Calculations on lone cesium atom on a free-standing one-layer InSe membrane with one missing Se atom in the top face (landing site when arriving from above) with r2SCAN+rVV10 (remark: this method missed its lab check) yield a height above the sheet's mid-plane of 4.91 Å.
With r2SCAN molecular dynamics, we obtain for one impact of a neutral 50 eV Ar atom on initially bare Si(100), with buckled dimers (p(2×2)), after adding 13.5 F per nm² (incident along the normal, on a line that passes 1.99 Å from F 0.9 Å above the top and 1.23 Å from F 0.2 Å below the top, slab at 0 K, depths below the host's highest atom, negative above it) (remark: one trajectory, not a mean) a kinetic energy of the projectile (at 0.8 fs) of 50.02 eV, a kinetic energy of the projectile (at 5 fs) of 49.98 eV, a kinetic energy of the projectile (at 9.2 fs) of 49.60 eV, a kinetic energy of the projectile (at 13.4 fs) of 47.98 eV, a kinetic energy of the projectile (at 17.8 fs) of 43.03 eV and a kinetic energy of the projectile (at 21.5 fs) of 37.03 eV.
Calculations on the Cl adatom on Ru(10-11) (chlorine coverage of 1.5 nm⁻², most stable position) with RPBE on rescaled rev-vdW-DF2 geometries (remark: the same calculation in rev-vdW-DF2 missed its lab check on pure metals) yield an adsorption energy (Cl taken from gaseous HCl minus ½ H2, negative if exothermic) of -1.33 eV.
With r2SCAN on r2SCAN+rVV10 geometries, we obtain for an unsupported (001) nanosheet comprising 6 cationic layers of orthorhombic Pca21-Hf0.5Zr0.5O2 (polar axis c, Hf and Zr in alternating planes, 1×2 cell, with 2 OH⁻ on the positive face and 2 H⁺ on the negative face, doped with 1 Mg for Hf and 1 O vacancy per 53 Å² cell, dopants in the middle layers) (remark: not checked against measurements; the doped film is only metastable; includes a rearrangement of a face; sensitive to the arrangement of H; its sign can depend on which middle layer the dopants took) a change on doping in the vacuum-level step (polarization's positive face minus polarization's negative face) of -0.37 eV.